WMo3S8 (space group Pmm2)
functional: GFN1-xTB (tight binding)
remark: doubtful: it relaxed to a cell whose proportions differ from the given one's by over 8%
bulk elastic modulus: 56 GPa